{"compound": "tetragonal C4Nb4Zr", "space_group": "I4/m", "method": "DFT (r2SCAN)", "ΔEf [eV atom⁻¹]": -0.7}
{"compound": "tetragonal CuGaS4Sn", "space_group": "I-4", "method": "r²SCAN+rVV10", "ΔEf [eV atom⁻¹]": -0.6}
{"compound": "tetragonal AlO6Sr2Ta", "space_group": "P4/mmm", "method": "r²SCAN0", "ΔEf [eV atom⁻¹]": -3.3}
{"compound": "Ti2NiB2", "space_group": "Cmmm", "method": "r²SCAN+rVV10", "ΔEf [eV atom⁻¹]": -0.8}
{"compound": "orthorhombic Ga4NP3", "space_group": "Amm2", "method": "r²SCAN+rVV10", "ΔEf [eV atom⁻¹]": -0.4}
{"compound": "monoclinic La3SbSe2", "space_group": "C2/m", "method": "DFT (r2SCAN)", "ΔEf [eV atom⁻¹]": -2.0}
{"compound": "tetragonal MoNb2", "space_group": "I4/mmm", "method": "r²SCAN+rVV10", "ΔEf [eV atom⁻¹]": -0.1}
{"compound": "PrBiSe2", "space_group": "R-3m", "method": "r²SCAN+rVV10", "ΔEf [eV atom⁻¹]": -1.2}
{"compound": "tetragonal SbSc2Te", "space_group": "P4/mmm", "method": "r²SCAN+rVV10", "ΔEf [eV atom⁻¹]": -1.2}
{"compound": "triclinic F11Li4OV3", "space_group": "P1", "method": "r²SCAN+U", "ΔEf [eV atom⁻¹]": -3.1}
{"compound": "tetragonal AlGaTe4Zn", "space_group": "I-4", "method": "DFT (r2SCAN)", "ΔEf [eV atom⁻¹]": -0.5}
{"compound": "hexagonal MoN2Zr", "space_group": "P6_3/mmc", "method": "DFT (r2SCAN)", "ΔEf [eV atom⁻¹]": -1.0}